r2SCAN run on RbCeO5As in C2/c, no. 15 finished: electron occupation of the 4s subshell per arsenic atom = 0.6, centre of gravity of the occupied As 4s states with respect to the top of the valence band = -7.82 eV, electron occupation of the 4p subshell per arsenic atom = 1.2, centre of gravity of the occupied As 4p states with respect to the top of the valence band = -4.28 eV, electron occupation of the 2p subshell per oxygen atom = 4.8, centre of gravity of the occupied O 2p states with respect to the top of the valence band = -1.84 eV
r2SCAN run on BaCaTa2O7 in Immm finished: electron occupation of the 5p subshell per barium atom = 5.9, centre of gravity of the occupied Ba 5p states with respect to the top of the valence band = -10.31 eV, electron occupation of the 5d subshell per tantalum atom = 2.4, centre of gravity of the occupied Ta 5d states with respect to the top of the valence band = -3.74 eV, electron occupation of the 2p subshell per oxygen atom = 5.0, centre of gravity of the occupied O 2p states with respect to the top of the valence band = -2.28 eV
r2SCAN run on MgHfZnSn in Pmmm finished: electron occupation of the 5p subshell per tin atom = 3.5, occupied Sn 5p band center relative to the Fermi level = -3.69 eV
r2SCAN run on Ga3Mn4V in P4/mmm, no. 123 finished: electron occupation of the 3d subshell per vanadium atom = 3.9, occupied V 3d band center relative to the Fermi level = -2.09 eV, electron occupation of the 3d subshell per manganese atom = 5.7, occupied Mn 3d band center relative to the Fermi level = -2.99 eV, electron occupation of the 4s subshell per gallium atom = 1.2, occupied Ga 4s band center relative to the Fermi level = -7.44 eV
r2SCAN+rVV10 run on (NH4)2Si(NH3)S3·2NH3 in P-1, no. 2 finished: electron occupation of the 3p subshell per sulfur atom = 4.9, centre of gravity of the occupied S 3p states with respect to the top of the valence band = -1.25 eV
r2SCAN+rVV10 run on indium monoarsenide in P4_2/mnm, no. 136 finished: electron occupation of the 5s subshell per indium atom = 1.1, centre of gravity of the occupied In 5s states with respect to the top of the valence band = -5.76 eV, electron occupation of the 5p subshell per indium atom = 1.6, electron occupation of the 4s subshell per arsenic atom = 1.5, centre of gravity of the occupied As 4s states with respect to the top of the valence band = -10.55 eV, electron occupation of the 4p subshell per arsenic atom = 3.8
r2SCAN+U run on Ce2U3O10 in P-1 finished: electron occupation of the 5f subshell per uranium atom = 2.6, occupied U 5f band center relative to the Fermi level = -1.86 eV, electron occupation of the 2p subshell per oxygen atom = 4.7, occupied O 2p band center relative to the Fermi level = -4.21 eV
r2SCAN run on Sn3AuAg in C2/c, no. 15 finished: electron occupation of the 4d subshell per silver atom = 9.8, occupied Ag 4d band center relative to the Fermi level = -5.23 eV, electron occupation of the 5d subshell per gold atom = 9.6, occupied Au 5d band center relative to the Fermi level = -5.24 eV, electron occupation of the 5s subshell per tin atom = 1.6, occupied Sn 5s band center relative to the Fermi level = -7.02 eV